| Formula | Theory | Remark | Result |
|---|---|---|---|
| CH2CCHCCH adsorbed on the Mo(111) surface | rev-vdW-DF2 | - | ΔE_ZPE upon adsorption -0.02 eV; adsorbate net charge from Bader charge analysis -2.23 e; adsorbate-induced work function change, one adsorbate per 1.2 nm² -0.21 eV; highest harmonic vibrational frequency of the adsorbate 3018 cm-1 |
| SiCl3CH3 adsorbed on the Ru(0001) surface | rev-vdW-DF2 | - | ΔE_ZPE upon adsorption 0 eV; adsorbate net charge from Bader charge analysis 0.00 e; adsorbate-induced work function change, one adsorbate per 1.02 nm² -0.94 eV; highest harmonic vibrational frequency of the adsorbate 3034 cm-1 |
| I2 adsorbed on the Si-terminated (112) surface of tetragonal MoSi2 | rev-vdW-DF2 | - | ΔE_ZPE upon adsorption 0.01 eV; adsorbate net charge from Bader charge analysis -0.40 e; adsorbate-induced work function change, one adsorbate per 1.24 nm² 1.03 eV; highest harmonic vibrational frequency of the adsorbate 131 cm-1 |
| SiBrCl3 adsorbed on Si-terminated NbSi2(10-12) | rev-vdW-DF2 | - | ΔE_ZPE upon adsorption 0.02 eV; adsorbate net charge from Bader charge analysis -0.04 e; adsorbate-induced work function change, one adsorbate per 1.53 nm² -0.10 eV; highest harmonic vibrational frequency of the adsorbate 589 cm-1 |
| SiI3N(CH3)2(ads) on TaSi2(10-12) with Si termination | rev-vdW-DF2 | - | ΔE_ZPE upon adsorption 0.02 eV; adsorbate net charge from Bader charge analysis 0.01 e; adsorbate-induced work function change, one adsorbate per 1.53 nm² -0.67 eV; highest harmonic vibrational frequency of the adsorbate 3026 cm-1 |
| AlH(N(CH3)2)2 adsorbed on Al-terminated γ-TiAl(110) | rev-vdW-DF2 | - | ΔE_ZPE upon adsorption 0.06 eV; adsorbate net charge from Bader charge analysis -1.31 e; adsorbate-induced work function change, one adsorbate per 1.37 nm² -0.73 eV; highest harmonic vibrational frequency of the adsorbate 3014 cm-1 |
| SiI3OH adsorbed on Si-terminated tetragonal WSi2(112) | rev-vdW-DF2 | - | ΔE_ZPE upon adsorption 0.01 eV; adsorbate net charge from Bader charge analysis 0.03 e; adsorbate-induced work function change, one adsorbate per 1.24 nm² -0.27 eV; highest harmonic vibrational frequency of the adsorbate 3295 cm-1 |
| SiH3N(CH3)2 adsorbate on (021)-oriented C49 TiSi2 terminated by its Si plane (lattice constants a < c < b) | rev-vdW-DF2 | the surface itself rearranges | ΔE_ZPE upon adsorption 0.02 eV; adsorbate net charge from Bader charge analysis -0.88 e; adsorbate-induced work function change, one adsorbate per 1.36 nm² -0.83 eV; highest harmonic vibrational frequency of the adsorbate 3018 cm-1 |